Simulation summary

Q: What does r2SCAN+rVV10 give for a gain peak (mostly the Si-H stretch of SiH bonded to three Si) in the infrared difference spectrum (after less before, reacting groups only, field normal to the surface, 20 cm-1 line width) of the step H2O(g) → OH* + H* (at the two atoms of one dimer (bare Si and bare Si)) on clean Si(001)-2×1 (2.4 nm² cell) (remark: the product may have lower forms)?
A: The harmonic frequency ω is 2161 cm^-1.

Q: What does RPBE at r2SCAN's lattice give for the (C_{O}–Ba_{Hf}) defect complex in monoclinic HfO₂ (charge +2, at a 3-fold site of O, C1 symmetry, local vibrational mode: the 2nd highest of 3, mainly a stretch of O-C) (remark: its lab check passed, but had no case like this; the structure may be metastable in r2SCAN)?
A: The harmonic frequency ω is 1144 cm^-1.

Q: What does rev-vdW-DF2 give for the band of the Si-O stretch of OH bonded to Hf and Si (mixed with the motion of the slab's own bonds; one mode per cell) at the reacting site before the step O-HfCl3* + NH3 → O-HfCl2(NH2)* + HCl (earlier: HfCl4 binds at O-H and loses Cl as HCl) on (101) surface of α-cristobalite SiO₂ with 4.9 Q³ silanols/nm² (A_cell = 1.6 nm²) (remark: such values missed their lab check in r2SCAN+rVV10; less sure, as it couples to atoms that were held)?
A: The harmonic frequency ω is 800 cm^-1.

Q: What does rev-vdW-DF2 give for the band of the antisymmetric Si-N stretch of N bonded to Hf and two Si (one mode per cell) at the reacting site before the step N-HfCl3* + NH3 → N-HfCl2(NH2)* + HCl (earlier: HfCl4 binds at N-H and loses Cl as HCl) on β-Si₃N₄(0001) with 6.0 NH₂/nm² and 6.0 NH/nm² (A_cell = 1.5 nm²) (remark: such values missed their lab check in r2SCAN+rVV10)?
A: The harmonic frequency ω is 1014 cm^-1.

Q: What does rev-vdW-DF2 give for the band of the umbrella of CH3 bonded to N (3 modes per cell) at the reacting site after the step Ge-H* + Hf(NEtMe)4 → Ge-Hf(NEtMe)3* + HNEtMe on Ge(100)-(2×1), with one H on each dimer atom (1.3 nm² cell) (remark: the product may have lower forms)?
A: The intensity-weighted band centre (harmonic) is 1404 cm^-1.

Task: estimate the rev-vdW-DF2 result for the band of the rock of CH3 bonded to Si (mixed with the antisymmetric Si-C stretch of CH3 bonded to Si; the lower in wavenumber of 2 such; 2 modes per cell) at the reacting site after the step O-H* + SiMe3(NMe2) → O-SiMe3* + HNMe2 on amorphous Al₂O₃ with 7.2 OH/nm² (A_cell = 1.1 nm²) (remark: such values missed their lab check in r2SCAN+rVV10; one small patch, and a learned potential made the glass; the product may have lower forms).
Answer: intensity-weighted band centre (harmonic) 738 cm^-1

Task: estimate the PBEsol result for the band of the rock of CH3 bonded to N (the 2nd highest in wavenumber of 3 such; 3 modes per cell) at the reacting site after the step Si-H* + Hf(NMe2)4 → Si-Hf(NMe2)3* + HNMe2 on hydrogen-terminated Si₀.₅Ge₀.₅(100) (2×1 reconstruction, one hydrogen atom at each end of every dimer) (A_cell = 1.2 nm²) (remark: one random arrangement of the alloy; the product may have lower forms).
Answer: intensity-weighted band centre (harmonic) 1098 cm^-1

Q: What does HSE06 at r2SCAN's lattice give for Nᵢ in wurtzite AlN (No. 186) (charge +1, Cs symmetry, local vibrational mode: the only one, mainly a stretch of N-N)?
A: The harmonic frequency ω is 1579 cm^-1.

Task: estimate the ωB97X-D3(BJ) result for gaseous BFI⁻ (singlet, anion of: fluoroiodoboron).
Answer: mode 1 harmonic frequency (3 modes sorted low to high) 116 cm^-1, mode 2 harmonic frequency (3 modes sorted low to high) 266 cm^-1 and mode 3 harmonic frequency (3 modes sorted low to high) 1271 cm^-1

Task: estimate the rev-vdW-DF2 result for the band of the scissor of NH2 bonded to Ga (mixed with the antisymmetric deformation of NH3 bonded to Ga; the 2nd highest in wavenumber of 4 such; 3 modes per cell) on (0001) surface of GaN with three quarters of the outermost gallium atoms bonded to NH₂ and the remainder to NH₃ (A_cell = 1.0 nm²) (remark: the slab has an unscreened polarization field).
Answer: intensity-weighted band centre (harmonic) 1568 cm^-1

Task: estimate the ωB97X-D3(BJ) result for gaseous NiHF⁺ (doublet, rearranged, cation of: fluorohydridonickel).
Answer: mode 1 harmonic frequency (3 modes sorted low to high) 332 cm^-1, mode 2 harmonic frequency (3 modes sorted low to high) 462 cm^-1 and mode 3 harmonic frequency (3 modes sorted low to high) 3947 cm^-1

Q: What does r2SCAN+rVV10 give for a gain peak (mostly the O-H stretch of OH bonded to two Zr; the higher in wavenumber of 2 such) in the infrared difference spectrum (after less before, reacting groups only, field normal to the surface, 20 cm-1 line width) of the step O-H* + HfCl4 → O-HfCl3* + HCl on hydroxylated monoclinic ZrO2(-111), with 4.5 bridging OH per nm² (1.3 nm² cell) (remark: such values missed their lab check in r2SCAN+rVV10; the product may have lower forms)?
A: The harmonic frequency ω is 3762 cm^-1.

Task: estimate the ωB97X-D3(BJ) result for gaseous Ba(OH)⁺ (singlet, cation of: hydroxobarium).
Answer: mode 1 harmonic frequency (4 modes sorted low to high) 472 cm^-1, mode 2 harmonic frequency (4 modes sorted low to high) 486 cm^-1, mode 3 harmonic frequency (4 modes sorted low to high) 590 cm^-1 and mode 4 harmonic frequency (4 modes sorted low to high) 3924 cm^-1

Task: estimate the r2SCAN+rVV10 result for a loss peak (mostly the C-H stretch of CH bonded to three C) in the infrared difference spectrum (after less before, reacting groups only, field normal to the surface, 20 cm-1 line width) of the step C-H* + MoO2Cl2 → C-MoO2Cl* + HCl on diamond(111), with one H on each top C atom (0.9 nm² cell) (remark: the product may have lower forms).
Answer: harmonic frequency ω 2930 cm^-1